amorphous InGaZnO4 quenched at 270 K/ps, Ga atom (bonded to 5 O at 1.85 to 2.03 Å) (the higher in coupling of 2 such), defect-free, quenched sample 3 by HSE06 on r2SCAN geometries (remark: such values missed their lab check; a learned potential made the glass; the sign means little, as η is near 1) -> quadrupole coupling C_Q of ⁷¹Ga 12.1 MHz